DFT results

Task: estimate the rSCAN result for MoB2 (P63/mmc).
Answer: density of states within about 0.4 eV of the Fermi energy 0.268 states/eV per atom

Q: What does DFT-PBE give for CoNiGeSi (Pm, No. 6) (+2% biaxial strain in the (001) plane)?
A: The density of states within about 0.4 eV of the Fermi energy is 0.395 states/eV per atom, the strain-induced change in total energy is 8.487 meV per atom and the avg. in-plane stress (+ = tension) is 4.915 GPa.

Q: What does rev-vdW-DF2 give for Hf5ZrN6 (P-6m2, No. 187) (-3% biaxial strain in the (0001) plane)?
A: The density of states within about 0.4 eV of the Fermi energy is 0.282 states/eV per atom.

Q: What does DFT-PBEsol give for Ta3CN2 (Imm2) (+3.38% shear strain between [001] and [100])?
A: The density of states within about 0.4 eV of the Fermi energy is 0.228 states/eV per atom, the strain-induced change in total energy is 7.249 meV per atom and the stress in shear is 6.032 GPa.